| Crystal | Symmetry | Case | Method | Remark | Midgap formation energy [eV] |
|---|---|---|---|---|---|
| Ba2NdSbO6 | R-3 | Nd on Ba's site, in the growth that favours it most | r2SCAN with HSE06 band edges | - | 0.90 |
| wurtzite GaN | P63mc | S on N's site, in the growth that favours it most | r2SCAN with HSE06 band edges | further charges may be stable | 0.85 |
| wadsleyite (Mg2SiO4) | - | native magnesium interstitial, Δμ at the growth limit of lowest defect ΔH_f | r2SCAN with HSE06 band edges | further charges may be stable | 2.83 |
| Li2B6O9F2 | Cc | manganese on the lithium site, at (0, 0.04, 0) on Wyckoff site 4a, growth optimized to form this defect | r2SCAN with HSE06 band edges | - | 0.39 |
| PdSe (palladium selenide) | P42/mbc | manganese on the palladium site, 8h position, fractional coordinates 0.23, 0.36, 0, optimal growth conditions for forming this defect | r2SCAN with HSE06 band edges | further charges may be stable | 0.29 |
| α-Mg3As2 | - | manganese on the magnesium site, Δμ at the growth limit of lowest defect ΔH_f | r2SCAN with HSE06 band edges | further charges may be stable | 0.24 |
| cubic BaSnO3 | Pm-3m | native barium interstitial, Δμ at the growth limit of lowest defect ΔH_f | r2SCAN with HSE06 band edges | further charges may be stable | 5.80 |
| LiBa2ReN4 (lithium barium rhenium nitride) | P21/m | interstitial hydrogen atom, Δμ at the growth limit of lowest defect ΔH_f | r2SCAN with HSE06 band edges | further charges may be stable | 0.40 |
| Ca5Ga6O14 (calcium gallium oxide) | Cmc21 | manganese on the gallium site, 8b site (0.14, 0.15, 0.74), under growth conditions most favorable to the defect | r2SCAN with HSE06 band edges | - | 1.05 |
| H-LaBO3 | - | native oxygen interstitial, Δμ at the growth limit of lowest defect ΔH_f | r2SCAN with HSE06 band edges | further charges may be stable | -0.15 |
| Mg6SnO8 (magnesium tin oxide) | Fm-3m | tin on the magnesium site, Δμ at the growth limit of lowest defect ΔH_f | r2SCAN with HSE06 band edges | further charges may be stable; The perfect crystal gains by a distortion that a defect or a carrier set off in another calculation, so it is probably unstable at 0 K, and these numbers are for the undistorted form | 0.69 |
| triclinic BiNbO4 | - | niobium on the bismuth site, 2i site, fractional coordinates 0.22, 0.17, 0.13, growth regime where this defect forms most readily | r2SCAN with HSE06 band edges | - | -0.06 |
| TiSn2O4 (titanium tin oxide) | P42/mbc | niobium on the titanium site, Δμ at the growth limit of lowest defect ΔH_f | r2SCAN with HSE06 band edges | - | 0.18 |
| K2TiO3 (potassium titanium oxide) | Cmcm | niobium on the titanium site, Δμ at the growth limit of lowest defect ΔH_f | r2SCAN with HSE06 band edges | further charges may be stable | -0.92 |
| In2Ge2O7 | Fd-3m | interstitial In, in the growth that favours it most | r2SCAN with HSE06 band edges | further charges may be stable | 1.51 |
| BaSF | C2/m | chlorine on the fluorine site, Δμ at the growth limit of lowest defect ΔH_f | r2SCAN with HSE06 band edges | further charges may be stable | 1.08 |